{"compound": "amorphous InGaZnO4 quenched at 270 K/ps", "system": "Zn atom (bonded to 5 O at 1.92 to 2.24 Å), defect-free, melt-quenched sample 3", "method": "r2SCAN with semicore states", "remark": "such values missed their lab check; a learned potential made the glass", "⁶⁷Zn quadrupolar coupling constant C_Q [MHz]": -26.7}